Computed values

Task: estimate the r2SCAN+rVV10 result for wurtzite Zn0.67Mg0.33O with Zr on 2.08% of the cation sites and compensating vacancies on 2.08% of the cation sites (stress-free, one quasi-random Zn30Mg16ZrO48 cell, lowest unconstrained path found for polarization reversal in 48 formula units).
Answer: volume per cation site (at the transition state) 22.71 Å³, c/a ratio (at the transition state) 1.344 and theoretical band gap (at the transition state) 2.2 eV

Q: What does r2SCAN+rVV10 give for Mg/Zr co-substituted wurtzite AlN with cation-site fractions of 8.33% Mg and 8.33% Zr ((0001) layer under equibiaxial strain of +2%, one Al40Mg4Zr4N48 special quasi-random cell, domain-wall-free polarity inversion through the h-BN-like layered structure)?
A: The volume per cation site (at the transition state) is 19.91 Å³, the c/a ratio (at the transition state) is 1.355 and the theoretical band gap (at the transition state) is 2.0 eV.

Q: What does r2SCAN+rVV10 give for Hf0.5Zr0.5O2:Y (Pca2₁, 12.5% cation-site substitution, 3.12% of O sites vacant for charge balance) (epitaxial constraint: polar phase (111), biaxial strain +2%, orientation of lowest energy for this phase, 1 SQS, Hf14Zr14Y4O62) (remark: the best-oriented polar phase is strongly distorted)?
A: The volume per cation site is 34.79 Å³ and the mean in-plane stress (positive if tensile) is 5.3 GPa.

Task: estimate the r2SCAN+rVV10 result for rock-salt ZnO co-doped with 8.33 at.% Li and 8.33 at.% Al (cation basis) (fully relaxed Zn40Li4Al4O48 supercell, one special quasi-random structure).
Answer: volume per cation site 18.79 Å³

Task: estimate the r2SCAN+rVV10 result for rock salt Al0.67Sc0.33N with Ca on 2.08% of the cation sites and Ti on 2.08% of the cation sites (stress-free, one quasi-random Al30Sc16TiCaN48 cell).
Answer: volume per cation site 18.99 Å³

Task: estimate the r2SCAN+rVV10 result for polar orthorhombic (Pca21) ZrO2 with Mg on 6.25% of the cation sites and compensating vacancies on 3.12% of the O sites ((001) film at +2% biaxial strain, one quasi-random Zr30Mg2O62 cell, lowest unconstrained path found for polarization reversal in 32 formula units).
Answer: volume per cation site (at the transition state) 34.76 Å³ and theoretical band gap (at the transition state) 4.4 eV

Task: estimate the r2SCAN+rVV10 result for rock-salt AlN co-doped with 16.7 at.% Ca and 16.7 at.% Sn (cation basis) (fully relaxed Al32Ca8Sn8N48 supercell, one special quasi-random structure).
Answer: volume per cation site 20.07 Å³

Task: estimate the r2SCAN+rVV10 result for wurtzite Al0.75Sc0.25N with Hf on 4.17% of the cation sites and C on 4.17% of the anion sites (σ = 0, Al34Sc12Hf2C2N46 SQS (one configuration), homogeneous P reversal, wurtzite → h-BN-like → inverted wurtzite).
Answer: volume per cation site (at the transition state) 21.81 Å³, c/a ratio (at the transition state) 1.285 and theoretical band gap (at the transition state) 1.8 eV

Task: estimate the r2SCAN+rVV10 result for antipolar orthorhombic HfO2 (Pbca) with 6.25 cat.% Al, 6.25 cat.% Gd and charge-compensating oxygen vacancies (3.12% of O sites) (fully relaxed Hf28Al2Gd2O62 supercell, one special quasi-random structure).
Answer: volume per cation site 32.99 Å³

Q: What does r2SCAN+rVV10 give for AlN, layered hexagonal, buckling suppressed by constraint, cation-site dopants Zn (16.7%) and Hf (16.7%) (epitaxial constraint: wurtzite-phase (0001), biaxial strain +2%, single quasirandom configuration, Al32Zn8Hf8N48)?
A: The volume per cation site is 20.92 Å³, the c/a ratio is 1.372 and the mean in-plane stress (positive if tensile) is -14.0 GPa.

Task: estimate the r2SCAN+rVV10 result for polar orthorhombic (Pca21) ZrO2 with Sn on 6.25% of the cation sites ((001) film at -2% biaxial strain, one quasi-random Zr30Sn2O64 cell).
Answer: volume per cation site 32.98 Å³, mean polar displacement of the anions from their fluorite sites 0.301 Å and mean in-plane stress (positive if tensile) -9.6 GPa

Q: What does r2SCAN+rVV10 give for wurtzite ZnS doped with 41.7% Cd on the cation sites (σ = 0, Zn28Cd20S48 SQS (one configuration), homogeneous P reversal, wurtzite → h-BN-like → inverted wurtzite)?
A: The volume per cation site (at the transition state) is 42.55 Å³, the c/a ratio (at the transition state) is 1.400 and the theoretical band gap (at the transition state) is 1.9 eV.